Computed values

r2SCAN + SOC run on wurtzite BAs (P6_3mc) finished: Seebeck coefficient at zero doping and 900 K with 1/τ(E) ∝ DOS(E) = 473 uV/K
r2SCAN + SOC run on Ba4YCuW2O12 (P4/mmm) (remark: The undoped crystal's own electrons and holes change the coefficient by 10 μV/K or more up to 10²⁰ per cm³ at 300 K, up to 10²¹ at 600 K and up to 10²¹ at 900 K, and the second set's often at heavier doping and lower temperature too. Those values, of which some even have their sign reversed, hang on the gap, and on giving electrons and holes the same relaxation time. r2SCAN usually makes a gap too narrow. HSE06 gives these bands a gap of 1.37 eV) finished: Seebeck coefficient at zero doping and 300 K with 1/τ(E) ∝ DOS(E) = -259 uV/K, Seebeck coefficient at zero doping and 600 K with 1/τ(E) ∝ DOS(E) = -178 uV/K, Seebeck coefficient at zero doping and 900 K with 1/τ(E) ∝ DOS(E) = -143 uV/K